First-principles data

compound & space group & system & method & remark & result \\
\hline
Ti$_{3}$Ir$_{2}$Sn$_{3}$ & P$\bar{6}$2m, No. 189 & substitutional Zr on the Ti site, 1 in 9 & DFT (r2SCAN) & - & density of states within about 0.4 eV of the Fermi energy 0.676 states/eV per atom \\
A15 Mo3Ge & Pm-3n & W substituting for Mo, 16.7% W & hybrid DFT (HSE06) & - & density of states within about 0.4 eV of the Fermi energy 0.394 states/eV per atom \\
SrMg$_{6}$Al$_{2}$ & P4/mmm, No. 123 & - & hybrid DFT (HSE06) & - & density of states within about 0.4 eV of the Fermi energy 0.320 states/eV per atom \\
Ca$_{2}$Pd$_{4}$Ga$_{3}$Sb & P$\bar{4}$m2, No. 115 & neutral Pd-site vacancy (site 2 of 3), 30-atom cell & hybrid DFT (HSE06) & - & density of states within about 0.4 eV of the Fermi energy 0.352 states/eV per atom \\
Mg$_{2}$Zn$_{3}$Al & R$\bar{3}$m, No. 166 & - & WC & - & density of states within about 0.4 eV of the Fermi energy 0.331 states/eV per atom \\
CrGaAl2 & I4/mmm & neutral Cr-on-Ga antisite, 32-atom cell & optB88-vdW & - & density of states within about 0.4 eV of the Fermi energy 0.500 states/eV per atom; spin polarisation of the electronic states near the Fermi level 10.91 %; total magnetic moment per cell 2.615 μ_B; maximum atom-resolved spin moment 2.575 μ_B \\
HfPdZn4 & P4/mmm & neutral Pd-on-Zn antisite (8-fold site), 24-atom cell & r2SCAN+SOC & - & density of states within about 0.4 eV of the Fermi energy 0.442 states/eV per atom \\
YSnSe$_{2}$O & P4/nmm, No. 129 & neutral Se-site vacancy (4-fold site), 30-atom cell & DFT (LDA) & - & density of states within about 0.4 eV of the Fermi energy 0.210 states/eV per atom \\
Ti$_{6}$PtIn & Pm$\bar{3}$, No. 200 & - & hybrid DFT (HSE06) & - & density of states within about 0.4 eV of the Fermi energy 0.640 states/eV per atom \\
Zr$_{4}$GaPN$_{2}$ & P$\bar{6}$m2, No. 187 & neutral interstitial P, 32-atom cell & DFT (r2SCAN) & - & density of states within about 0.4 eV of the Fermi energy 0.305 states/eV per atom \\
Ga$_{2}$AlN$_{2}$P & P3m1, No. 156 & neutral Ga-site vacancy (next to 1 N), 24-atom cell & HISS & - & density of states within about 0.4 eV of the Fermi energy 0.095 states/eV per atom \\
Mg7Zn & P-6m2 & - & DFT (PBEsol) & doubtful & density of states within about 0.4 eV of the Fermi energy 0.336 states/eV per atom \\
Nb$_{6}$CS$_{7}$ & P1, No. 1 & close pair & DFT (PBEsol) & - & density of states within about 0.4 eV of the Fermi energy 0.400 states/eV per atom \\
La2AlSi & Amm2 & - & DFT (r2SCAN) & - & density of states within about 0.4 eV of the Fermi energy 0.798 states/eV per atom \\
AgInS$_{2}$ & Pmn2$_{1}$, No. 31 & substitutional Te on the S site (next to 1 Ag and 3 In), 1 in 16 & hybrid DFT (HSE06) & - & density of states within about 0.4 eV of the Fermi energy 0.016 states/eV per atom \\
Mg2Pt9Ag & P4/mmm & - & rev-vdW-DF2 & - & density of states within about 0.4 eV of the Fermi energy 0.763 states/eV per atom \\